Calculated properties

gaseous CoOBr⁺, quartet, rearranged, cation of: bromooxocobalt
functional: ωB97X-D3(BJ)
harmonic normal-mode frequency no. 1 of 3 counted from the lowest: 174 cm-1
harmonic normal-mode frequency no. 2 of 3 counted from the lowest: 604 cm-1
harmonic normal-mode frequency no. 3 of 3 counted from the lowest: 681 cm-1

α-cristobalite SiO$_2$(101) with single silanols (one OH per surface Si) at 4.9 per nm², reaction O-Co(C5H5)* + H2O → O-Co(OH)* + CpH (co-reactant's ligand exchange; following O-H* + CoCp2 → O-Co(C5H5)* + CpH; the grafted Co is bonded to one O and one OH of the surface), A = 1.63 nm² per surface cell
functional: ωB97M-V//r2SCAN+rVV10
remark: r2SCAN+rVV10 missed its lab check on barriers; a spin crossing wasn't calculated; its electronic state is in doubt; the reference surface isn't in its lowest form; the reference surface relaxed to a lower form
transition-state energy relative to the adsorbed state: 1.11 eV
E$_a$,overall incl. desorption (largest energy increase from any state to a later one): 1.49 eV

P42/nmc-phase Hf$_{0.5}$Zr$_{0.5}$O$_2$ (tetragonal), Hf$_{16}$Zr$_{16}$O$_{64}$ SQS supercell, one configuration, matched to the polar phase's (101) plane at +3% biaxial strain, own lowest-energy orientation
functional: r2SCAN+rVV10
remark: this method missed its lab check; the tetragonal cell is distorted, and is tetragonal only on average
average low-frequency dielectric constant at constant strain: 27.4
static permittivity normal to the film at fixed strain, with its fourfold axis at about 45° to the film's normal: 24.3
lowest principal static dielectric constant at constant strain: 18.9
median principal value of the static relative permittivity tensor, constant strain: 30.7
maximum principal static dielectric constant, strain-clamped: 32.6

reaction of HCl with Sn(OH)$_3$–OSn(OH)$_3$ (model compound for SnO$_2$) that cleaves the Sn–O linkage in aqueous solution, reactants plus 3 explicit H2O, preformed etchant complex conc. 1 M, incoming group attaches to the metal first
functional: ωB97M-V/SMD//B3LYP-D4
remark: this method missed its lab check; the change with temperature is unreliable; the metal has fewer neighbors than in many solids, so may react far more easily than its film; the metal may hold too few waters; ωB97M-V's barriers on metals are below measured ones; forms with a further bridge, which can be much lower, were left out
Gibbs free energy barrier at 80 °C (largest rise from the reactants or any preceding minimum): 47.5 kJ/mol
per-bond log10 TST rate (rate in s⁻¹) for 1 M preassociated etchant at T = 80 °C: 5.8